rhombohedral Sr₂CuO₂Br (R3̄m, rhombohedral) / HSE06+BSE / E_b (lowest direct exciton) 1.569 eV / lowest optically allowed excitonic transition energy 3.034 eV / n(589 nm) with excitonic effects 1.990
orthorhombic vanadium pentoxide (Pmmn, orthorhombic), +1.5% biaxial strain in the (100) plane / HSE06+BSE / E_b (lowest direct exciton) 1.292 eV / lowest optically allowed excitonic transition energy 2.983 eV
orthorhombic MgZrTiO₅ (Cmc2₁, orthorhombic), at 2 GPa / HSE06+BSE / E_b (lowest direct exciton) 0.999 eV / lowest optically allowed excitonic transition energy 4.105 eV / n(589 nm) with excitonic effects 2.147
monoclinic YAuS₂ (C2/m, monoclinic), on the lattice of YAuSe2 / G0W0+BSE / E_b (lowest direct exciton) 0.413 eV / n(589 nm) with excitonic effects 2.592
tetragonal Hf₂ZrTiO₈ (I4̄2m, tetragonal) / HSE06+BSE / E_b (lowest direct exciton) 0.551 eV / lowest optically allowed excitonic transition energy 4.771 eV / n(589 nm) with excitonic effects 2.290
KAgF2 (P63/mmc), +1.5% biaxial strain in the (11-20) plane / HSE06+BSE / E_b (lowest direct exciton) 1.763 eV
GaMoO4F (P4/nmm), at 12 GPa / G0W0+BSE / E_b (lowest direct exciton) 1.536 eV / lowest optically allowed excitonic transition energy 5.153 eV / n(589 nm) with excitonic effects 1.851
monoclinic sodium hydrosulfide (P2₁/m, monoclinic) / HSE06+BSE / E_b (lowest direct exciton) 0.650 eV / lowest optically allowed excitonic transition energy 3.717 eV / n(589 nm) with excitonic effects 2.072
tetragonal Li₂NaTaS₄ (P4̄2m, tetragonal), +4.5% biaxial strain in the (001) plane / G0W0+BSE / E_b (lowest direct exciton) 2.269 eV / lowest optically allowed excitonic transition energy 4.284 eV / n(589 nm) with excitonic effects 1.717
rhombohedral SrPbSn₂O₆ (R3, rhombohedral), -1.6% uniaxial strain along [0001] / HSE06+BSE / E_b (lowest direct exciton) 0.469 eV / lowest optically allowed excitonic transition energy 3.342 eV / n(589 nm) with excitonic effects 2.246
monoclinic CsKBe₂Br₆ (Cm, monoclinic), +1.5% biaxial strain in the (100) plane / HSE06+BSE / E_b (lowest direct exciton) 0.713 eV / n(589 nm) with excitonic effects 1.849
tetragonal lithium aluminate (I4̄2d, tetragonal), on the lattice of LiGaO2 / HSE06+BSE / E_b (lowest direct exciton) 1.096 eV / lowest optically allowed excitonic transition energy 5.711 eV / n(589 nm) with excitonic effects 1.729 [experiment: unstrained LiAlO2 (phase not stated): refractive index = 1.6223 (at 589 nm, middle principal value)]
triclinic calcium pyrovanadate (P1̄, triclinic) / HSE06+BSE / E_b (lowest direct exciton) 1.823 eV / lowest optically allowed excitonic transition energy 3.494 eV / n(589 nm) with excitonic effects 2.129
rhombohedral NaAg₂ScCl₆ (R3, rhombohedral) / G0W0+BSE / E_b (lowest direct exciton) 1.161 eV / lowest optically allowed excitonic transition energy 4.086 eV / n(589 nm) with excitonic effects 1.881
monoclinic CsBr₂ (C2/m, monoclinic) / G0W0+BSE / E_b (lowest direct exciton) 1.730 eV
trigonal LaZrNbO₆ (P312, trigonal) / HSE06+BSE (remark: doubtful) / E_b (lowest direct exciton) 1.082 eV / lowest optically allowed excitonic transition energy 4.432 eV / n(589 nm) with excitonic effects 2.146
tetragonal Cs₂PbF₂Cl₂ (I4/mmm, tetragonal) / HSE06+BSE / E_b (lowest direct exciton) 0.703 eV / lowest optically allowed excitonic transition energy 3.744 eV / n(589 nm) with excitonic effects 1.904
RbAlMo2O8 (P-3m1) / HSE06+BSE / E_b (lowest direct exciton) 2.365 eV / lowest optically allowed excitonic transition energy 3.470 eV / n(589 nm) with excitonic effects 1.848
monoclinic calcium pyrotantalate (C2/m, monoclinic) / G0W0+BSE / E_b (lowest direct exciton) 1.858 eV / lowest optically allowed excitonic transition energy 5.405 eV / n(589 nm) with excitonic effects 1.822
monoclinic lithium orthotantalate (C2/m, monoclinic), +1% biaxial strain in the (001) plane / HSE06+BSE / E_b (lowest direct exciton) 1.080 eV / n(589 nm) with excitonic effects 2.066
rhombohedral thallium hexafluorophosphate (R3̄m, rhombohedral) / HSE06+BSE / E_b (lowest direct exciton) 1.461 eV / lowest optically allowed excitonic transition energy 6.115 eV / n(589 nm) with excitonic effects 1.653
cubic CaHe₂SnF₆ (Fm3̄m, cubic) / HSE06+BSE / E_b (lowest direct exciton) 3.306 eV / lowest optically allowed excitonic transition energy 5.869 eV / n(589 nm) with excitonic effects 1.446
monoclinic K₂HfF₄BrCl (Cm, monoclinic) / HSE06+BSE / E_b (lowest direct exciton) 2.260 eV / lowest optically allowed excitonic transition energy 4.781 eV / n(589 nm) with excitonic effects 1.703
α-cristobalite GeO2 (P41212), +2% biaxial strain in the (110) plane / HSE06+BSE / E_b (lowest direct exciton) 0.911 eV / n(589 nm) with excitonic effects 1.762 [experiment: unstrained GeO2 (amorphous): refractive index = 1.6]
orthorhombic tridymite (silica) (C222₁, orthorhombic), +1% biaxial strain in the (001) plane / HSE06+BSE / E_b (lowest direct exciton) 1.378 eV / n(589 nm) with excitonic effects 1.533 [experiment: unstrained SiO2 (quartz, P3121): refractive index = 1.544 (optical frequencies); unstrained SiO2 (α-quartz, P3121): exciton binding energy = 0.6 eV (single crystal, approximate, absorption edge minus first exciton peak)]
rhombohedral BaB₂HfO₆ (R3̄, rhombohedral), +2% uniaxial strain along [11-20] / HSE06+BSE / E_b (lowest direct exciton) 0.974 eV / n(589 nm) with excitonic effects 1.884
cubic copper(I) tetracyanoborate (P4̄3m, cubic) / HSE06+BSE / E_b (lowest direct exciton) 1.620 eV / lowest optically allowed excitonic transition energy 3.372 eV / n(589 nm) with excitonic effects 1.925
rhombohedral BiGaF₆ (R3̄, rhombohedral), +1% biaxial strain in the (11-20) plane, other dimensions held / HSE06+BSE / E_b (lowest direct exciton) 1.308 eV / lowest optically allowed excitonic transition energy 5.332 eV / n(589 nm) with excitonic effects 1.695
cubic double perovskite strontium aluminum niobate, +1% biaxial strain in the (111) plane / HSE06+BSE / E_b (lowest direct exciton) 0.710 eV / n(589 nm) with excitonic effects 2.188
α-beryllium oxide, +1% biaxial strain in the (10-10) plane / HSE06+BSE / E_b (lowest direct exciton) 0.648 eV / lowest optically allowed excitonic transition energy 8.748 eV / n(589 nm) with excitonic effects 1.791 [experiment: unstrained BeO (wurtzite, P63mc): exciton binding energy = 175 meV, refractive index = 1.73 (at 589 nm, 293 K)]
Rb3BAs2 (C2/c), at 4.5 GPa / G0W0+BSE / E_b (lowest direct exciton) 0.645 eV
monoclinic barium peroxide (C2/m, monoclinic) / HSE06+BSE / E_b (lowest direct exciton) 1.056 eV / n(589 nm) with excitonic effects 1.912 [experiment: BaO2 (I4/mmm): refractive index = 1.775 (at 589 nm, middle principal value)]